{"compound": "YBi2ScO6", "space_group": "P1", "method": "WC", "remark": "doubtful: it includes the strain energy of another functional's geometry", "mixing energy relative to Y3ScO6 and Bi3ScO6 in the R-3 structure [meV per atom]": -1.854}